DFT results

Formula	Functional	Remark	ΔE of reaction with adsorbates at infinite separation [eV]
decomposition of adsorbed CCHCHCHC to adsorbed CHCHCHC and adsorbed atomic carbon on the Rh(100) surface	rev-vdW-DF2	not checked against measurements	-0.36